{"formula": "cubic MoZn7", "sg": "Fm-3m, no. 225", "xc": "r2SCAN", "minimum over directions of the r2SCAN phonon-limited resistivity ρ at room temperature [micro-ohm cm]": 17.24, "resistivity ratio of the least conductive to the most conductive direction at the r2SCAN level": 1.00, "phonon contribution to the resistivity at 77 K (Ziman formula, r2SCAN meta-GGA) [micro-ohm cm]": 2.81, "temperature coefficient of the phonon-limited resistivity at room temperature in r2SCAN [% per K]": 0.359, "τ_Drude (300 K, r2SCAN) [fs]": 14.5, "intraband plasma energy at the r2SCAN level [eV]": 4.42}
{"formula": "LaPt2B2C", "sg": "I4/mmm", "xc": "r2SCAN", "minimum over directions of the r2SCAN phonon-limited resistivity ρ at room temperature [micro-ohm cm]": 30.35, "resistivity ratio of the least conductive to the most conductive direction at the r2SCAN level": 1.10, "phonon contribution to the resistivity at 77 K (Ziman formula, r2SCAN meta-GGA) [micro-ohm cm]": 4.13, "temperature coefficient of the phonon-limited resistivity at room temperature in r2SCAN [% per K]": 0.408, "τ_Drude (300 K, r2SCAN) [fs]": 6.3, "intraband plasma energy at the r2SCAN level [eV]": 4.89}